## TaVW6 (P4/mmm, tetragonal)
r²SCAN results
states at Fermi level with spin-orbit coupling: 0.36 per eV per atom
cohesive energy with spin-orbit coupling: 7.30 eV/atom

## HfNb4Mn5 (P4/mmm)
r²SCAN results
reflectance (450 nm): 62 %
reflectance (550 nm): 63 %
reflectance (633 nm): 61 %
reflectance (650 nm): 61 %

## Cs3TcH8 (I-42m)
r²SCAN results
hole mass (in the ab plane): 20 m_e
hole mass (along c): 12 m_e

## Al17O21N3 (P1, triclinic)
r²SCAN results
elastic constant (C45): 2.9 GPa
elastic constant (C46): 1.3 GPa
elastic constant (C56): -6.1 GPa